| Compound | Space group | System | Method | Remark | Result |
|---|---|---|---|---|---|
| gas-phase dissociative ionization e⁻ + AlH2(SiMe3) → AlH2 + SiMe3⁺ + 2 e⁻ | - | - | B2GP-PLYP-D3(BJ)//ωB97X-D3(BJ) | not checked against measurements | thermochemical threshold energy at 0 K 9.04 eV |
| Ni3Sn2 | Pnma, orthorhombic | r2SCAN-optimized geometry with lattice parameters b < a < c | DFT-r2SCAN | - | product ρλ of resistivity and mean free path (constant mean free path, along a) 10.2 ×10⁻¹⁶ Ω m²; product ρλ of resistivity and mean free path (constant mean free path, along b) 16.8 ×10⁻¹⁶ Ω m²; product ρλ of resistivity and mean free path (constant mean free path, along c) 19.7 ×10⁻¹⁶ Ω m²; product ρλ of resistivity and mean free path (constant mean free path, from the conductivity's mean over directions) 14.4 ×10⁻¹⁶ Ω m² |
| hydrogen in-diffusion at the stepped Mo(321) surface | - | the most weakly bound atom of an adsorbed layer of 14.4 H atoms/nm² (8 per cell), with the others left on the surface, from its most stable site on the surface to that up to 2.15 Å deep, no tunneling | r2SCAN+rVV10 + harmonic transition-state theory on rescaled rev-vdW-DF2 geometries and vibrations | not checked against measurements | log10 of the rate constant in s⁻¹ (200 °C) 2.8; log10 of the rate constant in s⁻¹ (300 °C) 4.6; log10 of the rate constant in s⁻¹ (400 °C) 5.9 |
| 4H-silicon carbide | - | Ta_{Si} center, quasi-cubic Si site, spin moment 1 μB in charge state 0 and 2 μB in charge state -1 | HISS | such barriers missed their lab check, and real ones can be far lower | classical capture barrier from the configuration-coordinate curves (electron capture at charge 0) 0.03 eV; Marcus capture barrier (electron capture at charge 0) 0.03 eV |
| elementary step cyclo[C(CHCH2)CHCHCHCHCH]* + O* -> cyclo[C(CHCH)CHCHCHCHCH]* + OH* on the Ru(0001) surface | - | - | rev-vdW-DF2 | not checked against measurements | reaction energy (each species adsorbed separately) 0.51 eV |
| freestanding HfO2 membrane with (110) faces and 8 cation layers, derived from the polar oIII polymorph (Pca2_1) | - | polar axis along c, 3 HF adsorbed on each surface per 36 Å² cell | r2SCAN+rVV10 | not checked against measurements | mean cation Bader charge in cation layer 1 (counted from the surface, mean of both faces) 2.71 e; mean cation Bader charge in cation layer 2 (counted from the surface, mean of both faces) 2.67 e; mean cation Bader charge in cation layer 3 (counted from the surface, mean of both faces) 2.66 e; mean cation Bader charge in cation layer 4 (counted from the surface, mean of both faces) 2.66 e |
| one N atom replacing one O atom in amorphous In-Ga oxide (In:Ga atomic ratio 3:1) | - | oxygen position formerly bound to one gallium (1.91 Å) and three indium atoms (2.20, 2.21, 2.33 Å) | DFT-HSE06 | a learned potential made the glass; not checked against measurements, and a related check on crystals missed; a single hole may be bound too weakly; one site in one model | transition level below conduction band (+1/0) -0.03 eV; transition level below conduction band (0/-1) 1.29 eV; transition level above valence band (+1/0) 2.31 eV; transition level above valence band (0/-1) 0.98 eV |
| low-density a-InGaZnO4 (ρ = 5.53 g/cm³) | - | O atom (bonded to 2 In and 2 Zn; to 2 In and 1 Zn without the defect; 3.69 Å from the defect) at interstitial H (charge +1; as a hydroxyl; nearest metals In at 2.6 Å, In at 2.6 Å, In at 2.7 Å, Ga at 2.8 Å and Ga at 2.8 Å) | LAK on r2SCAN geometries | such values missed their lab check; a learned potential made the glass; includes a lasting rearrangement of the glass | quadrupole coupling C_Q of ¹⁷O -3.39 MHz |
| diamond cubic Si | Fd-3m | Au on Si's site next to interstitial H, charge +1, spin 1/2, about C1 symmetry, nucleus: Si with 4 Si at 2.36 to 2.37 Å, 3.8 Å from the atom with the most spin | DFT-HSE06 | the isotropic part lacks core polarization | isotropic ²⁹Si hyperfine coupling a -15.2 MHz; axial ²⁹Si hyperfine coupling b (A∥ = a + 2b) -4.08 MHz |
| reaction Ni(Cp)* → Ni(cyclo[CCHCHCHCH])* + H* on Al/Ni-terminated NiAl(110) | - | - | RPBE//rev-vdW-DF2 | - | activation barrier from the adsorbed reactant 2.05 eV |
| acetylacetone (enol) adsorbed on bare bixbyite In2O3(111) | - | intact molecule, surface coverage 0.56 nm^-2 | ωB97M-V//r2SCAN+rVV10 | at best metastable, as a reacted form is lower in r2SCAN+rVV10 | adsorption energy (negative if bound) -2.07 eV |
| AlH2(CH2CHCH2)* dissociation into AlH2* and CH2CHCH2* on the Al/Ir-terminated IrAl(110) surface | - | - | harmonic transition-state theory on rev-vdW-DF2 | this method missed its lab check on barriers; a bond is so stretched that an adsorbate may be little more than its pieces; the barrier may be far too high, as the path may not begin at the reactant's lowest pose; an earlier saddle may be higher | log10 of the forward rate constant in s⁻¹ (200 °C) -2.8; log10 of the forward rate constant in s⁻¹ (300 °C) -0.4; log10 of the forward rate constant in s⁻¹ (400 °C) 1.3; log10 of the backward rate constant in s⁻¹ (300 °C, per site at unit coverages) -2.6 |